{"compound": "Pb2SSe", "space_group": "R-3m, rhombohedral", "method": "CHGNet 0.3.0 (machine-learned potential)", "mean atomic volume [Å³/atom]": 28.6}
{"compound": "B2 PdAl", "method": "MEAM (force field)", "mean atomic volume [Å³/atom]": 13.2}